Calculated properties

V_O with added H near the a-HfO2/a-SiO2 interface, 1.2 Å deep in a-HfO2, measured from interface 1 by TASK (remark: one site in one model; a metastable level in HSE06; the passivant doesn't stay bonded at the defect; includes a wider rearrangement of the stack; the same calculation in HSE06 missed its lab check) → +3/+2 trap level above the valence band edge of amorphous HfO2 4.24 eV
amorphous InGaZnO4, In atom (neighbours O at 2.08, 2.11, 2.12, 2.19 and 2.27 Å; nearest metal Ga at 2.93 Å; 5.14 Å from the defect) at an O vacancy (charge +1; the missing O was bonded to 1 In, 2 Ga and 1 Zn; nearest metals Ga at 2.0 Å, In at 2.4 Å, Ga at 2.5 Å, Ga at 2.8 Å and Zn at 2.9 Å) by r²SCAN (remark: not checked against measurements; a learned potential made the glass; it may ionize in a larger cell; this method's Ga and In couplings were 30 to 70% too small in two measured radicals; the isotropic part lacks core polarization; this form is never the stable one in HSE06) → A_iso(¹¹⁵In) 140 MHz, weakest principal hyperfine coupling to the indium-115 nucleus 136 MHz, second-strongest principal hyperfine coupling to the indium-115 nucleus 136 MHz, A_max(¹¹⁵In) (hyperfine principal value of largest magnitude) 148 MHz
β-Si3N4(0001) with 6.0 NH2 and 6.0 NH per nm², band of the antisymmetric N-H stretch of weakly hydrogen-bonded NH2 bonded to Hf and Si (one mode per cell) at the reacting site after the step N-HfCl3* + NH3 → N-HfCl2(NH2)* + HCl (earlier: HfCl4 binds at N-H and loses Cl as HCl), 1.5 nm² cell by r2SCAN+rVV10 (remark: the product may have lower forms) → average bond length for the stretching mode 1.012 Å, interatomic force constant along the bond axis, from the Cartesian Hessian 41.6 eV/Å², hydrogen-bonded H···N separation 2.37 Å
clean (110) surface of molybdenum, reaction C4H10O3P* + H2O → BuPO3H2 + OH* at a full inhibitor layer of butylphosphonic acid (bound by BuPO3H2 → PC4H10O3* + ½ H2; 5.9 per nm²), 1.54 nm² slab cell, gas phase at 10 Pa by transition-state theory on r2SCAN+rVV10 (remark: this method missed its lab check on layers' densities and losses; a higher saddle may lie on the way; includes a rearrangement of the surface; other bonds change too) → Ea(from adsorbed state, 250 °C) in the Arrhenius rate law 0.68 eV, log10 of the attempt frequency for reaction from the adsorbed state in s⁻¹ at 250 °C 9.6, log k (base 10, k in s⁻¹) for the surface reaction from the adsorbed state at 250 °C 3.0
α-quartz SiO2 (P3221, trigonal), Ge incorporated on the Si sublattice paired with N incorporated on the O sublattice, charge 0, spin 1/2, about C1 symmetry, nucleus: Ge with 3 O at 1.73 Å and 1 N at 1.80 Å, part of the defect, 1.8 Å from the atom with the most spin by DD-PBE0 on HSE06 geometries (remark: the isotropic part lacks core polarization) → isotropic component of the germanium-73 hyperfine tensor 24.5 MHz, ⁷³Ge anisotropic hf coupling A_aniso (A∥ = A_iso + 2A_aniso) -0.71 MHz
monoclinic HfO2, Mg incorporated on the Hf sublattice paired with a H interstitial defect, charge -1, atom: O with 1 H at 0.99 Å, 2 Hf at 2.13 to 2.23 Å and 1 Mg at 2.25 Å, 1.0 Å from the defect by r2SCAN ΔSCF (remark: such values missed their lab check) → O 1s XPS chemical shift vs. the equivalent site in the defect-free crystal 1.30 eV, O 1s core-level binding energy shift relative to the average over O sites in the perfect crystal 1.05 eV, initial-state term of ΔEB(O 1s) (defective minus perfect crystal, same site) 0.63 eV, ΔEB(O 1s) due to final-state effects (vs. the same site in the pristine host) 0.67 eV
c-Si, Ta interstitial defect, spin state with total moment 3 μB for defect charge +2 and 2 μB for defect charge +1 by HSE (remark: the spin is unsure) → configuration coordinate displacement ΔQ for the +2/+1 transition 0.93 amu^½ Å, largest atomic displacement between the +2 and +1 charge states 0.05 Å
4H-SiC (P63mc), Er on Si's site, 4H polytype, quasi-cubic (k) Si site, charge -1, no free-carrier scattering, 1e20 defects/cm³, averaged over directions by HSE06 (partly with r2SCAN force constants) + T-matrix and Boltzmann transport (remark: the same calculation in r2SCAN missed its lab check on dopants that give free carriers; the defect's scattering is probably a little low; from a small supercell, whose images affect the defect strongly) → κ_lat at 300 K with boundary scattering (L = 20 nm) 26.1 W/m·K, κ_lat at 300 K with boundary scattering (L = 100 nm) 55.6 W/m·K, κ_lat at 300 K with boundary scattering (L = 1000 nm) 84.2 W/m·K
Ru(0001), with a full layer of H in fcc hollows, surface Ru atom (bonded to 2 H and 9 Ru; level with the adsorbate-free surface's top heavy atom; one of 3 alike) beside reacted NEt3 (turned into C6H16N (with H from the slab, with no bond to the surface)), coverage 0.99 per nm² by r2SCAN ΔSCF on r2SCAN+rVV10 geometries (remark: its lab check passed, but had no case like this; other products may be lower) → BE(Ru 3d5/2) relative to the Fermi edge with single-line experimental calibration 279.71 eV, ΔEB(Ru 3d5/2) relative to the substrate line -0.28 eV, Ru 3d5/2 CLS in the initial-state approximation, relative to the substrate peak -0.22 eV, Ru 3d5/2 XPS shift due to final-state effects, measured from the substrate's own peak -0.06 eV
clean α-Al2O3(0001), ligand transfer O* + Hacac → O-H* + acac*, which hands acac to a top Al atom (originally bonded to 3 O), in-plane supercell area: 1.37 nm2 by r2SCAN+rVV10 → length of the O–Al bond formed in the reaction, in the product geometry 1.81 Å, length of the H–O bond formed in the reaction, in the product geometry 0.98 Å
wurtzite GaN (P63mc, hexagonal), W interstitial defect, global-minimum configuration found for each charge state by DD-r2SCAN (remark: not checked against measurements) → relaxation volume (charge state +4, electron reservoir at the VBM) 22.1 Å3, relaxation volume in charge state +4 with the Fermi level at the conduction band minimum 46.2 Å3, change in formation energy per unit tensile biaxial strain in the (001) plane for charge state +4 with the Fermi level at the valence band maximum -597 meV/%, dE_f/dε for uniaxial stress ∥ [100] (ε > 0 in tension, q = +4, EF = E_VBM, min. over orientations) -214 meV/%, strain coefficient of the formation energy (tension positive) for uniaxial loading along [100] with free lateral relaxation, most positive over orientations, charge +4, Fermi level at EV -195 meV/%
gas-phase ion-pair formation e⁻ + ZnMe(OtBu) → ZnMe⁻ + OtBu⁺ (rearranged) + e⁻ by B2GP-PLYP-D3(BJ)//ωB97X-D3(BJ) (remark: not checked against measurements) → thermochemical threshold Eth(0 K) 8.95 eV
InMe3 adsorbed on Ge(100)-(2×1), with one H on each dimer atom, coverage 0.78 per nm², reacted: split into InC2H6 (on Ge) and CH3 (on Ge), 1 In-C bond opened by RPBE-D3//r2SCAN+rVV10 (remark: not checked against measurements; other products may be lower) → reactive adsorption energy relative to the gas-phase molecule (negative = exothermic) -0.80 eV
gaseous Al(CH3)2Br by ωB97X-D3(BJ) → μ 2.30 D
gas-phase reaction Rh(acac)3 → Rh(acac)2 + acac, acac: acetylacetonate by ωB97M-V//PBE0-D3(BJ) (remark: not checked against measurements) → ΔrH(298 K) 276.8 kJ mol⁻¹
Si27C18O45H54 supercell representing low-k OSG (SiCOH) with 2 terminal methyls per 3 Si, reaction Si-CH3 + H2S → Si-SH + CH4 of one molecule with one Si-CH3 bond, for one 1.84 Å Si–C bond selected for low product energy, attacked Si coordinated by 3 O and 1 C, leaving C by 3 H and 1 Si, at 110°, 111° and 111° to the breaking bond by PBE0-D3(BJ) on r2SCAN+rVV10 geometries (remark: not checked against measurements; the glass is a bond-switching model) → initial-state energy (molecule next to the bond) referenced to the free gas and the bare glass -0.40 eV
the reaction TiCl4(g) + 4/3 Si3H8(g) → TiSi2(s) + 2 SiCl2(g) + 16/3 H2(g) by ωB97M(2) with measured sublimation enthalpies and rev-vdW-DF2's formation energy of the solid (remark: the same calculation in ωB97M-V missed its lab check) → change in enthalpy on reaction, ΔH, at 298 K 1.52 eV
an isolated pair of neutral Sc and I atoms, lowest electronic state found, relative to the separate atoms by scalar-relativistic PBE0 (remark: not checked against measurements) → energy relative to the separated atoms at R = 0.25 Å 11301.7 eV, energy relative to the separated atoms at R = 0.3 Å 7302.2 eV, energy relative to the separated atoms at R = 0.35 Å 4930.9 eV, energy relative to the separated atoms at R = 0.4 Å 3466.5 eV, energy relative to the separated atoms at R = 0.45 Å 2524.7 eV, energy relative to the separated atoms at R = 0.5 Å 1882.7 eV
gas-phase electron-impact dissociative ionization e + NiCl2(NH3) → NiCl(NH3)⁺ + Cl + 2e by ωB97M-V//ωB97X-D3(BJ) (remark: not checked against measurements; an electronic state is unsure) → thermochemical threshold Eth(0 K) 11.12 eV
a-InGaZnO (In:Ga:Zn = 2:1:1), In atom (bonded to 5 O at 2.06 to 2.29 Å), pristine, quenched model 5 by LAK on r2SCAN geometries (remark: such values missed their lab check, which had only other elements; a learned potential made the glass) → ¹¹⁵In C_Q -202 MHz
the aqueous cleavage of the Si-N bond of Si(NHSiH3)3-NH2 (a cluster model of silicon nitride) by HF with H3PO4, 3 further explicit waters, etchant at 1 mol/L, its parts already together, associative path by ωB97M-V/C-PCM//B3LYP-D4 (remark: this method missed its lab check; the change with temperature is unreliable; ωB97M-V's Si-N barriers are far below those from measured etch rates) → base-10 logarithm of the per-bond Eyring rate in s⁻¹ at 80 °C and a pre-associated etchant concentration of 1 mol L⁻¹ 2.8, base-10 logarithm of the per-bond Eyring rate in s⁻¹ at 160 °C and a pre-associated etchant concentration of 1 mol L⁻¹ 4.8
clean (111) surface of copper, reaction [C4H9S]* + Hf(NO3)4 → NO3* + [C4H9S]Hf(NO3)3 at a full inhibitor layer of butanethiol (bound by BuSH → C4H9S* + ½ H2; 6.1 per nm²), less one molecule per cell,, 1.48 nm² slab cell, gas phase at 10 Pa by transition-state theory on optB88-vdW//r2SCAN+rVV10 (remark: not checked against measurements; from a constrained structure, not a true saddle; the adsorbed precursor is ionized, so this holds only at about one per cell; the products lie above the transition state; with estimated vibrations) → log10 of the net rate per site in s⁻¹ at 150 °C, for this reaction in the absence of competing ones -15.0, log10 of the net rate per site in s⁻¹ at 250 °C, for this reaction in the absence of competing ones -12.2, log10 of the net rate per site in s⁻¹ at 350 °C, for this reaction in the absence of competing ones -10.3
AlN(0001), with OH on three in four of the top Al atoms and H2O on the rest, etch step *Al + *OH + HF(g) + NH3(g) → *Al-F + H2O(g) + NH3(g) (HF turning OH into H2O, with NH3 as the proton's relay), 1.00 nm² cell by r2SCAN+rVV10 (remark: one edge is a state of the slab's back; other bonds change too; the polar slab has an unscreened field; the surface is metastable, as it has a lower form) → top of the slab's occupied states relative to vacuum at the end of the step, with any evolved gas removed -6.78 eV, lowest unoccupied orbital energy ε_LUMO of the slab relative to E_vac (post-step, any volatile product removed) -3.52 eV
bare CoSi2(111), ending in a Si-Co-Si trilayer, surface Si atom (bonded to 3 Co and 2 Si, and to F of the adsorbate; 0.1 Å below the adsorbate-free surface's top heavy atom) beside reacted MoF6 (split into F4Mo (on Co and Si) and 2 × F (on Si)), coverage 0.91 per nm² by r2SCAN+rVV10 (remark: other products may be lower) → shortest Si–Co bond length 2.34 Å, largest bond length d(Si–Co) 2.37 Å, Si-Si bond distance 2.50 Å, length of the Si-F bond to the adsorbed species 1.60 Å